1. V2O5 (space group Pnma), Cl on O's site, site 4c at 0.29 0.25 0.88: r2SCAN+rVV10 with HSE06 band edges unpaired electron count at charge +1 0.00, unpaired electron count at charge 0 1
2. La₃InO₆ (space group Cmc2₁, No. 36), (110) facet, O termination above La: r²SCAN surface energy 0.80 J/m2
3. TiIrPtAl (space group I4̄m2, No. 119), (001) facet, TiAl termination above IrPt and, on the other side, IrPt termination above TiAl: r²SCAN γ_avg 2.54 J/m2, average tensile surface stress (τ_11 + τ_22)/2 1.3 N/m
4. CaMg(AsO₄)F (space group C2/c, No. 15), Si replacing As: r2SCAN with HSE06 band edges (remark: further charges may be stable) unpaired electron count at charge 0 1, unpaired electron count at charge -1 0.00
5. SrRhTeO₆ (space group P312, No. 149), (101̄1) facet, O termination above O and Te, from the bulk band edges: HSE ionization potential (IP) 7.15 eV
6. Cu₂NiSiO₅ (space group C2/m, No. 12), (001) facet, O termination above 2 Cu, from the bulk band edges: HSE ionization potential (IP) 6.73 eV
7. chalcopyrite lithium aluminum telluride, Al monovacancy: r2SCAN+rVV10 with HSE06 band edges E_ZPL (electron capture, initial charge -2) 0.82 eV, relaxation energy E_rel (electron capture, initial charge -2) 0.42 eV, average phonon energy for electron capture in charge state -2 28 meV, S (Huang–Rhys, lower bound) for e⁻ capture at q = -2 15.3, classical barrier for electron capture by multiphonon emission at a center of charge -2 0.10 eV, luminescence peak if a centre of charge -2 captures an electron radiatively 0.40 eV
8. sapphire (alumina), Ca–Ca defect pair (Ca_Al–Ca_Al): PBE0 (remark: the host may rearrange around Ca_Al–Ca_Al(+1)) (0/+) defect level above the top of the valence band 1.09 eV
9. BaLaZn2Ge2 (space group P-3m1), (10-10) surface, ending in ZnGe over BaLa: r²SCAN vacuum work function 4.18 eV
10. Gd₅Lu₃O₁₂ (space group I2₁2₁2₁, No. 24), neutral Lu monovacancy, site 4a at 0.53 0 0.25, Lu-rich: r²SCAN energy of formation 13.67 eV
11. Mg₃ZnIn₂ (space group P4/mmm, No. 123), (100) facet, a half layer of ZnIn₂ termination above 3 Mg: r²SCAN outward relaxation of surface Zn atoms relative to the slab center -0.34 Å, outward relaxation of surface In atoms relative to the slab center -0.13 Å
12. CsErCdTe₃ (space group Cmcm, No. 63), Ba replacing Cs, in the growth that favours it most: r2SCAN+rVV10 with HSE06 band edges energy of formation for net charge +1 with the electron chemical potential at the VBM -0.38 eV, energy of formation for net charge 0 with the electron chemical potential at the VBM 1.68 eV, energy of formation for net charge -1 with the electron chemical potential at the VBM 3.42 eV
13. Sc₀.₇₃₃Y₀.₂₆₇Se (space group Fm3̄m, No. 225), randomly substituted solid solution: r²SCAN mixing enthalpy 13.2 meV/atom, regular-solution coefficient of the mixing energy 0.135 eV per shared site, crystal density 5.28 g/cm^3, relative volume of mixing ΔV_mix/V_Vegard 0.4 %
14. laurionite-type barium hydroxide iodide, I antisite on the O site, in the growth that favours it most: r2SCAN+rVV10 with HSE06 band edges energy of defect formation with the Fermi level at the gap centre 3.38 eV
15. CaYCuSe3 (space group Cmcm), (011) surface, ending in Cu over Se, from the bulk band edges: HSE ionization potential (IP) 6.14 eV
16. TlHgAsS₃ (space group Cmce, No. 64), (001) facet, Tl termination above AsS₂: r2SCAN+rVV10 outward relaxation of surface Tl atoms relative to the slab center -0.15 Å